Calculated properties

PBEsol run on SiO2(101) (α-cristobalite, 4.9 single silanols/nm²), band of the Mo-O stretch of O bonded to Mo and Si (mixed with the Si-O stretch of O bonded to Mo and Si; one mode per cell) at the reacting site after the step O-MoCl4* + H2O + H2O → O-MoCl3(OH)* + HCl + H2O (earlier: MoCl5 binds at O-H and loses Cl as HCl), 1.6 nm² cell (remark: not checked against measurements; the product may have lower forms) finished: infrared intensity (per cell, field normal to the surface) = 390 km/mol
r2SCAN+rVV10 run on otherwise hydrogen-saturated 2×1 silicon (001) surface, band of the rock of SiH3 bonded to Si (2 modes per cell) at the reacting site after the step Si2H6(g) → Si2H5* + H* (at the two atoms of one dimer (bare Si and bare Ge)), 2.4 nm² cell (remark: not checked against measurements; this method's intensities are noisy on Si and Ge, and weak ones by twofold or more; the product may have lower forms) finished: infrared intensity (per cell, field normal to the surface) = 9.7 km/mol
PBEsol run on β-Si3N4(0001) with 6.0 NH2/nm² and 6.0 NH/nm², band of the antisymmetric N-H stretch of hydrogen-bonded NH2 bonded to Hf and Si (one mode per cell) at the reacting site after the step N-H* + Hf(OMe)4 → N-Hf(OMe)3* + MeOH, 1.5 nm² cell (remark: not checked against measurements; the product may have lower forms; rough, from few k-points) finished: infrared intensity (per cell, summed over both in-plane directions) = 240 km/mol